{"formula": "LaRhGa", "sg": "P4/nmm", "xc": "PET-MAD-S 1.6 (machine-learned potential)", "VRH shear modulus G [GPa]": 27.58, "VRH-averaged elastic modulus E [GPa]": 69.84, "elastic stiffness constant C11 [GPa]": 99.76, "elastic stiffness constant C12 [GPa]": 43.78, "elastic stiffness constant C13 [GPa]": 29.31, "elastic stiffness constant C33 [GPa]": 61.73}
{"formula": "Zr3VS8", "sg": "R-3m", "case": "sheet, 2-layer slab", "xc": "LDA", "workfunction [eV]": 6.2}
{"formula": "CoAl4", "sg": "I4/mmm", "case": "Ga substituting for Al (12-fold site), 1 in 36", "xc": "r2SCAN", "lattice constant a [angstrom]": 2.750, "lattice parameter c [angstrom]": 18.78, "average distance from the dopant site to its 12 nearest neighbors [angstrom]": 2.856, "ΔV_atom/V_atom [%]": 0.115}
{"formula": "Ga2Te4S", "sg": "C2/m", "xc": "LDA", "remark": "doubtful: the cell and its end members may not have kept one structure", "mixing energy relative to Ga2Te5 and Ga2S5 in the C2/m structure [meV per atom]": 99.30}
{"formula": "BaLaS2F", "sg": "P4/nmm", "case": "(100) face, film 4.2 angstroms in thickness", "xc": "r2SCAN", "E_vac − E_CBM [eV]": 3.0}
{"formula": "Sc3Pt2Ag3", "sg": "P-62m", "case": "(10-10) surface, 12.5 Å film", "xc": "r2SCAN", "workfunction [eV]": 3.6}
{"formula": "gamma-ZrH", "sg": "P42/mmc", "case": "(101) face, film 10.8 angstroms in thickness", "xc": "r2SCAN", "workfunction [eV]": 3.9}
{"formula": "Al7InB2N4As6", "sg": "Pm", "xc": "r2SCAN", "remark": "doubtful: it includes the strain energy of another functional's geometry", "mixing energy relative to In4BN2As3 and Al4BN2As3 in the R3m structure [meV per atom]": 10.88}
{"formula": "Ti4TaRu", "sg": "C2/m", "case": "substitutional zirconium impurity at the titanium site (next to 1 Ru), sublattice concentration 1/24", "xc": "r2SCAN+D3(BJ)+SOC", "remark": "doubtful: it includes the strain energy of another functional's geometry", "ΔE_sub [eV]": 0.5}
{"formula": "YScPd", "sg": "P31m", "case": "Zn substituting for Sc, 1 in 9", "xc": "r2SCAN", "density of states within about 0.4 eV of the Fermi energy [states/eV per atom]": 0.940}
{"formula": "LuCu2O4", "sg": "I41/a", "case": "substitutional mercury impurity at the copper site, sublattice concentration 1/8", "xc": "PBEsol", "density of states within about 0.4 eV of the Fermi energy [states/eV per atom]": 0.377, "spin polarization near the Fermi level [%]": 20.20, "net magnetic moment of the simulation cell (spin only) [Bohr magnetons]": 2.545, "largest local magnetic moment (spin contribution) [Bohr magnetons]": 0.303}
{"formula": "BaZrAs2O8", "sg": "P-3", "case": "substitutional bismuth impurity at the arsenic site, sublattice concentration 1/6", "xc": "r2SCAN+D3(BJ)", "ΔE_sub [eV]": 3.8}
{"formula": "La6PtZn5", "sg": "Cmmm", "xc": "SevenNet-0 (machine-learned potential)", "ΔHf [eV per atom]": -0.5}
{"formula": "Co2NiAg", "sg": "I4/mmm", "case": "(100) face, film 5.4 angstroms in thickness", "xc": "HSE06", "remark": "doubtful: it includes the strain energy of another functional's geometry", "surface formation energy [J/m2]": 1.1}
{"formula": "FeNb2S6", "case": "neutral S vacancy (site 1 of 3) in a sheet, 27-atom cell, from the pure elements", "xc": "PBEsol", "E_form [eV]": 1.9}
{"formula": "Sc3In3Ga2N8", "sg": "Cm", "case": "neutral gallium-on-indium antisite defect (site 3 of 3), 48-atom supercell", "xc": "r2SCAN", "average outward displacement of the defect's nearest neighbors [angstrom]": -0.091, "largest displacement of a host atom [angstrom]": 0.123}
{"formula": "Ta2PdSe6", "sg": "C2/m", "case": "substitutional niobium impurity at the tantalum site, sublattice concentration 1/6", "xc": "revTPSS", "remark": "doubtful: it includes the strain energy of another functional's geometry", "ΔE_sub [eV]": -0.2}
{"formula": "alpha-OsP4", "sg": "P21/c", "case": "Co substituting for Os, 1 in 6", "xc": "PBEsol", "remark": "doubtful", "net magnetic moment of the simulation cell (spin only) [Bohr magnetons]": 0.417, "largest local magnetic moment (spin contribution) [Bohr magnetons]": 0.201}
{"formula": "Rh5Pt", "sg": "P4/mmm", "case": "(110) face, film 5.7 angstroms in thickness", "xc": "r2SCAN", "average nearest-neighbor distance [angstrom]": 2.638, "slab thickness d between the centres of the outermost atoms [angstrom]": 3.768, "separation of the closest pair of atoms [angstrom]": 2.618}
{"formula": "Rb2SiF6", "sg": "Fm-3m", "case": "(110) face, film 5.9 angstroms in thickness", "xc": "optB88-vdW", "calculated smallest valence-to-conduction band gap at the same k-point [eV]": 7.011}
{"formula": "AgNCO", "sg": "R-3", "case": "As substituting for N, 1 in 12", "xc": "SCAN+rVV10", "remark": "doubtful", "calculated largest energy gap near the Fermi level [eV]": 1.507}
{"formula": "CePd2Al8", "sg": "C2/m", "xc": "rVV10", "remark": "doubtful: it includes the strain energy of another functional's geometry", "ΔHf [eV per atom]": -0.5}
{"formula": "beta-GaS", "case": "substitutional rhenium impurity at the sulfur site, sublattice concentration 1/16", "xc": "r2SCAN+rVV10", "net magnetic moment of the simulation cell (spin only) [Bohr magnetons]": 3}
{"formula": "Ta3Nb2Fe", "sg": "Cmmm", "case": "(100) face, film 9.0 angstroms in thickness", "xc": "r2SCAN+rVV10", "density of states within about 0.2 eV of the Fermi energy [states/eV per atom]": 0.996, "spin polarization near the Fermi level [%]": 9.08, "largest local magnetic moment (spin contribution) [Bohr magnetons]": 2.482}
{"formula": "VPd2", "case": "(100) film, thickness: approx. 12 Å", "xc": "PBEsol", "calculated E_gap [eV]": 0.0}
{"formula": "CsRb3Na2As2", "sg": "P3m1", "xc": "MACE-MPA-0 (machine-learned potential)", "VRH shear modulus G [GPa]": 6.75, "VRH-averaged elastic modulus E [GPa]": 16.71, "highest Γ-point phonon frequency of the simulation cell [cm-1]": 132.7, "mixing energy relative to Rb2NaAs and Cs2NaAs in the P63/mmc structure [meV per atom]": 3.975, "Voigt-Reuss-Hill Poisson ratio ν_VRH": 0.237, "isotropic aggregate VP [km/s]": 2.498}
{"formula": "MgC2", "sg": "P42/mnm", "case": "(110) face, film 8.3 angstroms in thickness", "xc": "HISS", "E_vac − E_CBM [eV]": 3.1}
{"formula": "Sr3Mg4Y", "sg": "P4/mmm", "case": "neutral magnesium-on-strontium antisite defect (next to 8 Mg, 5 Sr and 1 Y), 32-atom supercell", "xc": "HSE06", "density of states within about 0.4 eV of the Fermi energy [states/eV per atom]": 0.714}
{"formula": "BaPt4Ge12", "sg": "Im-3", "case": "Al substituting for Pt, 1 in 8", "xc": "LDA", "density of states within about 0.4 eV of the Fermi energy [states/eV per atom]": 0.461}
{"formula": "Ag2PdCd", "sg": "P4/mmm", "xc": "PBEsol", "calculated E_gap [eV]": 0.0}
{"formula": "YFBr2", "case": "neutral yttrium-site vacancy in a sheet, 36-atom supercell", "xc": "HSE06", "E_vac − E_CBM [eV]": 6.6}
{"formula": "FeGa2Al6", "sg": "P-62m", "xc": "r2SCAN", "average volume per atom [Å³ per atom]": 15}